First-principles data

CsNiBr3 [P63/mmc] | r2SCAN+U+rVV10 | modulus of rigidity (G): 10.5 GPa | E: 26.7 GPa | Poisson ratio (ν): 0.28 | ρ_calc: 4.78 g/cm3 | bulk modulus B: 19.8 GPa | universal elastic anisotropy index: 1.3
Y4Ru3Rh [Pmmm, orthorhombic] | r²SCAN | modulus of rigidity (G): 50.0 GPa | E: 132 GPa | Poisson ratio (ν): 0.32 | ρ_calc: 8.07 g/cm3 | bulk modulus B: 119 GPa | universal elastic anisotropy index: 0.38
cadmium phosphorus triselenide [R-3, rhombohedral] | r2SCAN+rVV10 | modulus of rigidity (G): 16.4 GPa | E: 41.2 GPa | Poisson ratio (ν): 0.26 | ρ_calc: 5.09 g/cm3 | bulk modulus B: 23.3 GPa | universal elastic anisotropy index: 2.6 [experimental value: density = 5.2 g/cm³ (rhombohedral, calculated from X-ray cell)]
Mg6RhAu5 [Cmmm] | r²SCAN | modulus of rigidity (G): 29.7 GPa | E: 80.8 GPa | Poisson ratio (ν): 0.36 | ρ_calc: 10.1 g/cm3 | bulk modulus B: 97.4 GPa | universal elastic anisotropy index: 5.6